First-principles data

Q: What does r2SCAN give for ScAl3C3 [P63/mmc]?
A: The theoretical band gap is 0.28 eV.

Q: What does r2SCAN+D3(BJ) give for Ti2NbMoN2 [P4mm, #99] (remark: doubtful: the cells may differ in a second way, such as a distortion that only some of them made, so their differences needn't come from the stated change)?
A: The energy of mixing from TiMoN and TiNbN in the P4/nmm structure is 40.65 meV/atom.

Task: estimate the HSEsol result for Ag2Ga2STe3 [P3m1, #156].
Answer: theoretical band gap 0.00 eV

Q: What does PBEsol give for YScN2 [P3m1, #156]?
A: The elastic constant C44 is 141.5 GPa, the Poisson's ratio (Hill average) is 0.203, the longitudinal speed of sound in a polycrystal is 8.397 km/s, the transverse speed of sound in a polycrystal is 5.123 km/s and the elastic Debye temperature is 721.8 K.